DFT results

HSE06 predicts that BeMnSe2 (I-42d) has a theoretical Eg^dir of 3.537 eV, a directional harmonic mean hole mass ⟨1/mh*⟩⁻¹ of 0.543 m0, a max. atomic spin moment ms of 4.444 μB and an optical transition energy (median) of 7.148 eV.
Experimentally, Y3Ga5O12 (Ia-3d) has a band gap of 6.6 eV (garnet, 298 K). HSE06 predicts that yttrium gallium garnet (YGG) has a theoretical Eg^dir of 5.357 eV.
WC gives ordered Mg0.2Cd0.4Hg0.4Se (#119) (+1.6% (001) biaxial strain) a theoretical Eg^dir of 0.219 eV.
HSE03 gives Ge7Si (P-4m2) (+1% uniaxial strain along [100]) a theoretical Eg^dir of 0.873 eV.
HSE12s predicts that Mg2 O6 P1 Sb1 (#63) has a theoretical Eg^dir of 4.664 eV.
LDA gives Cs2PtSb2 (Cmcm) a theoretical Eg^dir of 0.767 eV.
PBEsol predicts that the barium strontium tungsten sulfide Ba2SrWS6 (#12) has a theoretical Eg^dir of 0.412 eV.
PBEsol gives Au1 O8 Rb1 S2 (#2) a theoretical Eg^dir of 2.040 eV.
ωB97X gives C26H28N4O2 (#14) a theoretical Eg^dir of 6.925 eV.
r2SCAN predicts that ordered LuMo0.5W0.5N3 (#146) has a theoretical Eg^dir of 1.830 eV.
vdW-DF-cx gives Hg1 Pb4 Se1 Te4 (#139) (remark: doubtful: the gap is so narrow that the bands may be crossed or inverted) a theoretical Eg^dir of 0.834 eV.
HSE06+D3(BJ) gives C12H4Br4O2 (#14) (at a pressure of 2 GPa) a theoretical Eg^dir of 1.630 eV.